Simulation summary

## WPtSe2Te2 in P2/m, No. 10
optB88-vdW results
minimum optical phonon frequency ω_min at the Γ point (imaginary modes negative): 50.11 cm^-1

## LaLuV2O8 in I-4m2
PET-MAD-S 1.6 (machine-learned potential) results
minimum optical phonon frequency ω_min at the Γ point (imaginary modes negative): 51.79 cm^-1

## zinc-blende AlAs in F-43m, -2% biaxial strain in the (001) plane
PET-OMat-S (machine-learned potential) results
minimum optical phonon frequency ω_min at the Γ point (imaginary modes negative): 354.0 cm^-1

## LaAgOS in P3m1, No. 156, (0001) plane strained biaxially by -0.8%
PET-OMat-S (machine-learned potential) results
minimum optical phonon frequency ω_min at the Γ point (imaginary modes negative): 34.15 cm^-1

## AlBNP in P-6m2, No. 187, sheared by +3% between the [1-100] and [11-20] axes
PET-MAD-S 1.6+D3(BJ) (machine-learned potential) results
minimum optical phonon frequency ω_min at the Γ point (imaginary modes negative): 47.33 cm^-1

## ordered AlSe0.5S0.5, freestanding sheet, isotropic in-plane strain of +2%
DFT-LDA results
minimum optical phonon frequency ω_min at the Γ point (imaginary modes negative): 71.63 cm^-1

## HgPbTe2 in P4/mmm, No. 123
DFT (PBEsol) results
minimum optical phonon frequency ω_min at the Γ point (imaginary modes negative): 15.30 cm^-1

## VS2, freestanding sheet
PET-OMat-S (machine-learned potential) results
minimum optical phonon frequency ω_min at the Γ point (imaginary modes negative): 207.0 cm^-1

## LiInO2 in I41/amd, No. 141, under biaxial strain of -3.6% in the (001) plane, other dimensions fixed
DFT (PBEsol) results
minimum optical phonon frequency ω_min at the Γ point (imaginary modes negative): 116.1 cm^-1

## Fe2CuAl in Pmmm, No. 47
MACE-MPA-0 (machine-learned potential) results
minimum optical phonon frequency ω_min at the Γ point (imaginary modes negative): 113.8 cm^-1

## HfTaNbC3 in P3m1, No. 156
MACE-MPA-0 (machine-learned potential) results
minimum optical phonon frequency ω_min at the Γ point (imaginary modes negative): 104.7 cm^-1

## LiAg2 in P6/mmm, No. 191
r2SCAN meta-GGA results
minimum optical phonon frequency ω_min at the Γ point (imaginary modes negative): -55.90 cm^-1